Computed values

Compound; Case; Functional; Remark; Result
W (110), bare; "reaction Mo(cht)(CO)3 → Mo(cht)(CO)2* + CO* (Mo(cht)(CO)3 = tricarbonyl(cycloheptatriene)molybdenum) at a full inhibitor layer of butanal (bound by butanal → C4H7O* + ½ H2; 4.0 per nm²), less one molecule per cell,, A = 1.48 nm² per cell"; optB88-vdW//r2SCAN+rVV10; "not checked against measurements; a spectator ligand has slipped on or left its metal; the inhibitors move aside, over an unknown barrier"; final-state energy with products adsorbed, relative to reactants at infinite separation -2.54 eV
bare cubic TaN(100), distorted; "MoO2Cl2 adsorbed on a full inhibitor layer of aniline (bound by aniline → C6H6N* + ½ H2; 3.9 per nm²), less one molecule per cell,, 1.54 nm² cell, gas at 10 Pa"; transition-state theory on rev-vdW-DF2//r2SCAN+rVV10; "not checked against measurements; its electronic state is in doubt; the ideal slab's distortion is peculiar to this cell; with estimated vibrations"; log10 of the equilibrium fractional coverage by the intact molecule at 400 °C, ignoring reactions 0.0
aminated (001) facet of monoclinic HfO2 with bridge sites occupied by NH2 at 3.8 groups/nm² and OH at 3.8 groups/nm²; "reaction O-H* + MoO2Cl2 → O-MoO2Cl* + HCl at a full inhibitor layer of aniline (bound by aniline + NH2* → C6H6N* + NH3; 3.8 per nm²), A = 1.06 nm² per cell"; rev-vdW-DF2//r2SCAN+rVV10; "not checked against measurements; other bonds change too; the slab has a lower form"; energy of the separated products relative to the separated reactants 0.47 eV
TiN(100) (clean surface); "reaction [C5H7O2]* + RuO4 → [C5H7O2]O2RuO2* at a full inhibitor layer of acetylacetone (enol) (bound by Hacac → C5H7O2* + ½ H2; 3.4 per nm²), supercell area 1.78 nm², p_gas = 10 Pa"; transition-state theory on r2SCAN+rVV10; "not checked against measurements; each molecule is taken to wait as the bound ion; its electronic state is in doubt; the adsorbed precursor is ionized, so this holds only at about one per cell; with estimated vibrations"; "log10 of the attempt frequency for reaction from the adsorbed state in s⁻¹ at 250 °C 10.8; log10(k/s⁻¹) from the adsorbed state at 250 °C 1.2"
methylated amorphous SiO2 (a model of SiOCH), with 2.8 Si-CH3 and 1.4 OH per nm², carrying the product of O-H* + Mo(MeCp)(CO)2(NO) → O-Mo(CO)2(NO)* + MeCpH; H2 adsorbed, A = 1.45 nm² per cell; rev-vdW-DF2//r2SCAN+rVV10; "not checked against measurements; one patch of a glass that a learned potential made; the slab may have a lower form"; adsorption energy for molecular (undissociated) adsorption, negative if favourable -0.01 eV
amorphous Al2O3 surface bearing 7.2 OH groups per nm²; "reaction O-H* + MoO2Cl2 → O-MoO2Cl* + HCl at a full inhibitor layer of pinacolborane (bound by HBpin + H* → BC6H12O2* + H2; 2.7 per nm²), A = 1.11 nm² per cell"; optB88-vdW//r2SCAN+rVV10; "not checked against measurements; from a constrained structure, not a true saddle; one patch of a glass that a learned potential made; the slab has a lower form"; "transition-state energy relative to the separated reactants 0.33 eV; energy barrier with respect to the adsorbed state 1.10 eV"
Ir (111), bare; "reaction Ru(tmm)(CO)3 → Ru(tmm)(CO)2* + CO* (Ru(tmm)(CO)3 = tricarbonyl(trimethylenemethane)ruthenium) at a full inhibitor layer of (dimethylamino)trimethylsilane (bound by SiMe3(NMe2) → SiC5H14N* + ½ H2; 1.9 per nm²), A = 1.59 nm² per cell"; r2SCAN+rVV10; the inhibitors move aside, over an unknown barrier; "reacting Ru···C separation at the transition state 2.71 Å; reacting Ru···Ir separation at the transition state 2.74 Å; reacting C···Ir separation at the transition state 1.86 Å"
Cu (110), bare; "reaction [C4H9S]* + HfCl4 → Cl* + [C4H9S]HfCl3 at a full inhibitor layer of butanethiol (bound by BuSH → C4H9S* + ½ H2; 5.6 per nm²), A = 1.08 nm² per cell"; r2SCAN+rVV10; not checked against measurements; energy of the separated products relative to the separated reactants 0.94 eV
Mo (110), bare; "MoF6 adsorbed on a full inhibitor layer of pyridine (bound by pyridine → C5H4N* + ½ H2; 4.6 per nm²), less one molecule per cell,, supercell area 1.54 nm², p_gas = 10 Pa"; transition-state theory on optB88-vdW//r2SCAN+rVV10; "not checked against measurements; the inhibitors move aside, over an unknown barrier; with estimated vibrations"; log10 of the equilibrium fractional coverage by the intact molecule at 400 °C, ignoring reactions 0.0
Ru(0001) with O adatoms occupying 25% of the hcp hollow sites in a (2×2) array; tetrakis(tert-butoxo)hafnium adsorbed, A = 1.76 nm² per cell; transition-state theory on r2SCAN+rVV10; "not checked against measurements; includes a rearrangement of the surface"; "E_a(molecular desorption, 250 °C) in the Arrhenius rate law 2.26 eV; log10(ν_des / s⁻¹) for desorption of the intact molecule at 250 °C 23.9; log10 of the rate constant for non-dissociative desorption in s⁻¹ at 150 °C -3.1; log10 of the rate constant for non-dissociative desorption in s⁻¹ at 250 °C 2.1; log10 of the rate constant for non-dissociative desorption in s⁻¹ at 350 °C 5.6; log10 of the rate constant for non-dissociative desorption in s⁻¹ at 450 °C 8.1"
amorphous MoO3 with an OH density of 4.1 nm⁻², as a model of native Mo oxide; reaction Mo(PhEt)2 → Mo(PhEt)* + PhEt (Mo(PhEt)2 = bis(ethylbenzene)molybdenum), supercell area 1.46 nm², p_gas = 10 Pa; transition-state theory on rev-vdW-DF2//r2SCAN+rVV10; "this method missed its lab check on sticking probabilities; a lower path may exist; an upper limit; from a constrained structure, not a true saddle; one patch of a glass that a learned potential made; with estimated vibrations"; "Arrhenius activation energy of the reaction from the adsorbed state at 250 °C 0.89 eV; log10(k/s⁻¹) from the adsorbed state at 250 °C 4.1; log10 of the reaction probability per impingement at T = 250 °C 0.0"
H-terminated 4H-SiC(0001) (one H per surface Si atom); reaction Si-H* + MoF6 → Si-F* + MoHF5, A = 0.98 nm² per cell; rev-vdW-DF2//r2SCAN+rVV10; "not checked against measurements; on the hexagonally stacked one of this polytype's two terraces"; "final-state energy with products adsorbed, relative to reactants at infinite separation -0.26 eV; energy of the separated products relative to the separated reactants 0.03 eV; desorption energy of the gaseous by-product 0.29 eV"